{"compound": "Zr-Au-In compound ZrAuIn", "space_group": "P63mc", "method": "r2SCAN+SOC", "remark": "doubtful: it includes the strain energy of another functional's geometry", "formation energy [eV atom⁻¹]": -0.6}
{"compound": "ordered Mg0.75Zn0.25Ga", "space_group": "Immm", "method": "vdW-DF3-opt1", "remark": "doubtful: it includes the strain energy of another functional's geometry", "formation energy [eV atom⁻¹]": -0.1}
{"compound": "AgLiO4Sb2", "space_group": "Pm", "method": "GGA-PBEsol", "formation energy [eV atom⁻¹]": -1.3}
{"compound": "Zn2AlInN2O2", "space_group": "Pc", "method": "GGA-PBEsol", "formation energy [eV atom⁻¹]": -1.1}